Calculated properties

Q: What does HSE06 give for Ba on the Ca site (BaCa) (next to 8 Ge and 4 Pt) in Ca2 Ge3 Pt1 (space group P6/mmm, No. 191) (1 in 8)?
A: The near-Fermi-level density of states (DOS, window half-width ≈ 0.4 eV) is 0.216 states/eV per atom.

Task: estimate the r2SCAN+D3(BJ) result for an Au3 In5 Sb1(010) slab (space group Imm2, No. 44) (20.9 Å film) (remark: doubtful: it includes the strain energy of another functional's geometry).
Answer: surface energy 0.84 J/m2

Q: What does PET-MAD-S 1.6 (machine-learned potential) give for an Au2 Ga1 La1 Si1(100) slab (space group P4/nmm, No. 129) (8.7 Å film)?
A: The surface energy is 1.15 J/m2.

Task: estimate the PBEsol result for a (100) film of Pt4Ni4Ga (about 8 Å thick (on the ordered crystal's own axes)).
Answer: a 3.760 Å, unit-cell edge length b 7.834 Å, average nearest-neighbor distance 2.479 Å and height difference Δz between the highest and lowest atoms 6.522 Å

Q: What does HISS give for the (110) surface of Sc2IrCo (space group Fm-3m) (11.1 Å film)?
A: The magnetization M is 0.24 μB per atom.

Q: What does r2SCAN0 give for Sc on the W site (ScW) (5-fold site) in triclinic La2W2O9 (1 in 4) (remark: doubtful)?
A: The theoretical largest energy gap near the Fermi level is 3.394 eV.

Task: estimate the MS-PBEl result for Hf1 Pt1 Te6 Zr1 (space group P3m1, No. 156).
Answer: near-Fermi-level density of states (DOS, window half-width ≈ 0.4 eV) 0.272 states/eV per atom

Task: estimate the PET-MAD-S 1.6 (machine-learned potential) result for a neutral B-site vacancy (VB) (site 2 of 2) in Al2 As5 B2 In1 (space group P1, No. 1) (30-atom cell, from the pure elements).
Answer: E_form 0.65 eV

Task: estimate the HISS result for P on the N site (PN) in ε-Ni3N (1 in 6).
Answer: near-Fermi-level density of states (DOS, window half-width ≈ 0.4 eV) 0.327 states/eV per atom

Q: What does HSE06 give for a neutral H interstitial (H_i) in Cd1 Cl6 K1 Sb1 (space group P312, No. 149) (27-atom cell, from the pure elements)?
A: The E_form is 1.44 eV.

Task: estimate the r2SCAN+SOC result for C on the N site (CN) (site 3 of 5) in Hf1 N5 Ti3 Zr1 (space group R3m, No. 160) (5% C).
Answer: near-Fermi-level density of states (DOS, window half-width ≈ 0.4 eV) 0.360 states/eV per atom

Task: estimate the PBEsol result for Zr3RuZn2 (space group P-3m1).
Answer: cell volume per atom 17.5 A^3/atom